A free-standing (0001) slab, 1.71 nm thick, of Ru (space group P63/mmc) (slab of 8 atomic layers, ordered N adlayer (7.9 atoms/nm²) on the top surface, 300 K, transport along [1-100]) was studied in PBEsol on rescaled r2SCAN geometries (remark: not checked against measurements), where its conductance per unit width in the ballistic limit (Fermi energy shifted by -0.2 eV) equals 28.3 G₀/nm, its conductance per unit width in the ballistic limit (Fermi energy shifted by -0.1 eV) equals 28.6 G₀/nm, its conductance per unit width in the ballistic limit (Fermi energy shifted by +0.1 eV) equals 29.4 G₀/nm and its conductance per unit width in the ballistic limit (Fermi energy shifted by +0.2 eV) equals 30.8 G₀/nm. Within r²SCAN, an O atom (bonded to 2 In and 1 Ga; 3.15 Å from the defect) at interstitial H (charge -1; as a hydroxyl; nearest metals Ga at 2.4 Å, In at 2.7 Å, In at 2.7 Å, In at 2.8 Å and In at 2.8 Å) in amorphous oxide with a metal composition of In:Ga:Zn = 2:1:1 (remark: such values missed their lab check; a learned potential made the glass; metals trap two of the electrons, and in HSE06 such forms are almost never as stable as charge +1) is found to have a ¹⁷O quadrupole coupling constant (C_Q) of 4.78 MHz and an asymmetry parameter of the nuclear quadrupole interaction of 0.37. The band of the up-and-down vibration of H bonded to three Mo (mixed with the in-plane vibration of H bonded to three Mo; one mode per cell) at the reacting site after the step NH3 → NH2* + H* (NH3 dissociates at a bond to H) on bare Mo(110) surface (slab model with a cell area of 1.1 nm²) was studied in r2SCAN+rVV10 (remark: not checked against measurements; the product may have lower forms), where its per-cell infrared absorption intensity for light polarized normal to the surface equals 0.0 km/mol. interstitial H in a-InGaZnO4 at a reduced density of 4.75 g/cm³ (mean over sites, E_F = E_CBM, vs. ½H2) was studied in HSE06 (relaxed in HSE06) (remark: a learned potential made the glass; not checked against measurements), where its formation energy in charge state +1 equals -0.45 eV and its DFE in charge state -1 (hydride only in charge state -1) equals 0.63 eV. orthorhombic Pca2₁ HfO2 (biaxial strain -1% in the (001) film plane, domain-wall-free polarization switching through the t-phase) was studied in r2SCAN+rVV10, where its anion switching displacement relative to the cations (mean) equals 0.588 Å and its path-averaged Z* per anion equals -1.98 e. Within HSE, Si self-diffusion along the Σ5 (310)[001] symmetric tilt grain boundary in diamond-cubic Si (in the 0 charge state) (remark: not checked against measurements; not relaxed in its magnetic state; a lower path may exist) is found to have a Si vacancy migration energy along [001] of 1.82 eV. An As atom (bonded to 1 Ga at 2.48 Å and 3 In at 2.62 to 2.63 Å; 0.8 Å into the In0.5Ga0.5As from the interface) in a stack of pseudomorphic In0.5Ga0.5As on InP(001) was studied in PBEsol ΔSCF on HSE06 geometries (remark: atoms' shifts narrowly missed their lab check; one small model of the interface; the alloy is an ordered stand-in), where its As 3d CLS vs. mean BE inside In0.5Ga0.5As equals -0.04 eV, its initial-state As 3d CLS (vs. In0.5Ga0.5As interior average) equals -0.05 eV and its final-state (relaxation) component of the As 3d chemical shift referenced to the mean peak position inside the In0.5Ga0.5As equals 0.01 eV. atomic O adsorbed on fluorinated monoclinic ZrO2(-111), with 18.0 F per nm² (0.75 adsorbates per nm²) was studied in HSE06-D3//r2SCAN+rVV10 (remark: not checked against measurements; the surface is metastable, as it has a lower form; a bond of the surface opens), where its E_ads (negative for stable adsorption) equals -1.42 eV and its adsorption energy relative to ½ O2 equals 1.30 eV.